DFT results

In on Hf's site near the interface of amorphous HfO2 on amorphous InGa3Zn2O8, 0.6 Å into the amorphous HfO2 from interface 2, at a site bonded to 6 O, Fermi level at the VBM of amorphous InGa3Zn2O8, against tetragonal In and hcp Hf | DFT-HSE06 (remark: one site in one model; a hybrid's energy for a metal is a doubtful reference; not checked against measurements) | formation energy (charge 0) 7.61 eV | formation energy (charge -1) 8.56 eV
the reaction SiHCl3* → SiCl3* + H* on Ru/Si-terminated CsCl-type RuSi(110) precovered with 6.2 CO per nm², 0.97 nm² cell | harmonic transition-state theory on r2SCAN+rVV10//rev-vdW-DF2 (remark: the same calculation in rev-vdW-DF2 missed its lab check on clean surfaces' barriers; DFT didn't follow the whole path; may be too fast, as any rise to the separated fragments isn't counted) | log10 of the forward rate constant in s⁻¹ (200 °C) 9.0 | log10 of the forward rate constant in s⁻¹ (300 °C) 9.4 | log10 of the forward rate constant in s⁻¹ (400 °C) 9.8 | log10 of the reaction probability per collision from the gas (300 °C, if the layer doesn't block it) -1.2
gas-phase formation of Zr(CH$_{3}$)$_{4}$ and Al(CH$_{3}$)$_{2}$Cl from Zr(CH$_{3}$)$_{3}$Cl and Al(CH$_{3}$)$_{3}$ via ligand exchange | collision-limit rate theory on ωB97M-V//ωB97X-D3(BJ) (remark: not checked against measurements; no saddle was found, and the real rate may be far lower) | log10 of an upper bound on the rate constant in cm³ molecule⁻¹ s⁻¹ (100 °C, high-pressure limit) -14.9 | log10 of an upper bound on the rate constant in cm³ molecule⁻¹ s⁻¹ (200 °C, high-pressure limit) -13.6 | log10 of an upper bound on the rate constant in cm³ molecule⁻¹ s⁻¹ (300 °C, high-pressure limit) -12.7 | log10 of an upper bound on the rate constant in cm³ molecule⁻¹ s⁻¹ (400 °C, high-pressure limit) -12.1
N$_{2}$O* dissociation to NO* + N* on O/Ru(0001) with 9.8 O atoms/nm², cell cross-section 1.02 nm^2 | rev-vdW-DF2 (remark: not checked against measurements) | reaction energy (each species adsorbed separately) -0.93 eV
initially bare Rh(111), after adsorbing 4.0 N per nm², reaction N(g) → N(surface), 0.75 nm² cell | rev-vdW-DF2//r2SCAN+rVV10 (remark: r2SCAN+rVV10 missed its lab check; its electronic state is in doubt; r2SCAN+rVV10's magnetism here may be an artefact) | mean reaction energy (from zero up to this coverage) -5.55 eV
clean Au(111), ordered monolayer of the alcohol C10H5F17O (R-OH → RO* + ½ H2, R = 1H,1H,2H,2H-perfluorodecyl), 3.43 molecules/nm², 1 per cell | optB88-vdW on rev-vdW-DF2 geometries (remark: this kind of calculation missed its lab check; such changes were mostly too negative; noisy by about 0.05 eV; without the herringbone reconstruction) | change in work function on coating 1.00 eV
(1,3-cyclohexadiene)(methylcyclopentadienyl)iridium adsorbed on Ir(111), with a quarter layer of O in fcc hollows (2×2), 0.98 intact molecules per nm² | r2SCAN+rVV10 (remark: partly dissociated, with a bond stretched by over 18%; a bond of the surface opens) | shortest bond from adsorbate Ir to surface Ir 2.70 Å | shortest bond from adsorbate Ir to surface O 2.12 Å | shortest bond from adsorbate C to surface O 1.45 Å | largest change in Ir-C bond length on adsorption 1.631 Å | largest change in C-C bond length on adsorption 0.119 Å
aqueous oxidation of the Si-P bond of Si(OH)3-PH2 (a cluster model of phosphorus-doped silicon) by HO2⁻, stepwise oxidative pathway, 1 M etchant, 3 added explicit waters | ωB97M-V/C-PCM//B3LYP-D4 (remark: this method missed its lab check) | Gibbs energy barrier at 25 °C (largest rise from the reactants or any minimum reached first) 56.2 kJ/mol | log10 of the Eyring rate per bond in s⁻¹ (25 °C, 1 mol/L of etchant) 3.0
amorphous Ga-Zn oxide (Ga:Zn = 5:1), Ga atom (neighbours O at 1.88, 1.93, 2.04 and 2.19 Å; H at 1.71 Å; nearest metal Ga at 2.67 Å; 1.71 Å from the defect) at an O vacancy holding one H (charge 0; as H on metal; the missing O was bonded to 2 Ga and 1 Zn; nearest metals Ga at 1.8 Å, Zn at 2.0 Å, Ga at 2.2 Å, Ga at 2.6 Å and Ga at 2.8 Å) | DFT-r2SCAN (remark: not checked against measurements; a learned potential made the glass; it may ionize in a larger cell; this method's Ga and In couplings were 30 to 70% too small in two measured radicals; the isotropic part lacks core polarization; this form is never the stable one in HSE06) | isotropic ⁶⁹Ga hyperfine coupling 399 MHz | principal ⁶⁹Ga hyperfine value (smallest in size) 377 MHz | principal ⁶⁹Ga hyperfine value (middle in size) 378 MHz | principal ⁶⁹Ga hyperfine value (largest in size) 443 MHz
the aqueous cleavage of the Si-C bond of SiF3-CH2Si(OH)3 (a cluster model of SiC or SiCO) by acid hydrolysis with H3O⁺, 3 further explicit waters, etchant at 1 mol/L, associative path | LC-ωPBE-D3(BJ)/SMD//B3LYP-D4 (remark: this method missed its lab check; the change with temperature is unreliable; probably too high, as the hydronium must stay beside the bond) | log10 of the Eyring rate per bond in s⁻¹ (80 °C, 1 mol/L of etchant) -16.2 | log10 of the Eyring rate per bond in s⁻¹ (160 °C, 1 mol/L of etchant) -13.0
non-crystalline In–Ga–Zn oxide with [In]:[Ga]:[Zn] = 5:1:3, O atom (bonded to 1 In, 1 Ga and 2 Zn; 2.49 Å from the defect) at an O vacancy (charge 0; the missing O was bonded to 1 In, 1 Ga and 1 Zn; nearest metals Ga at 1.4 Å, Zn at 1.6 Å, In at 2.1 Å, Zn at 3.3 Å and Zn at 3.4 Å) | LAK on r2SCAN geometries (remark: such values missed their lab check; a learned potential made the glass) | quadrupole coupling C_Q of ¹⁷O -2.18 MHz
gaseous Ti(vinyl)(NMe2)3, name: tris(dimethylamido)(vinyl)titanium | ωB97M-V without VV10//ωB97X-D3(BJ) (remark: not checked against measurements) | mean static electronic polarizability 25.9 Å³